Calculated properties

DFT-HSE06 predicts that CdSn3Se4 [Pm-3m, cubic] (remark: doubtful: it includes the strain energy of another functional's geometry) has an energy of mixing from CdSe and SnSe in the Fm-3m structure of 15.25 meV/atom.